| Compound | Space group | Case | Functional | Result |
|---|---|---|---|---|
| Ti₃V₂Si₃ | P6₃/mcm | (101̄0) facet | r²SCAN | E_surf 2.53 J m-2 |
| Fe₅Pt₄Au | P4/m | - | r²SCAN | atomic volume 14.1 Å^3/atom |
| Ca₄Ni₃V(P₂O₇)₄ | P1 | - | r2SCAN+U | volumetric mass density 3.58 g/cm^3; E_hull (compound itself excluded from the hull) 24 meV per atom |
| Y₅Si₃H | P6₃/mcm | - | r²SCAN | modulus of elasticity in shear 61 GPa; Young's modulus (Y) 146 GPa |